Calculated properties

TiO(IO3)2 in Cmc2_1, no. 36; r2SCAN+rVV10 and r2SCAN; centre wavenumber of the strongest Raman band 784 cm-1; integrated intensity of the strongest Raman line as a percentage of the total 16; Raman scattering efficiency S of the strongest mode 1900 ×10⁻⁹ per cm per sr; total Raman scattering efficiency S 12000 ×10⁻⁹ per cm per sr; ⟨ε∞⟩ 4.58
iodide sodalite (Na4Al3Si3O12I); r2SCAN (remark: without LO-TO splitting); maximum zone-center phonon frequency (no LO-TO splitting) 1094 cm-1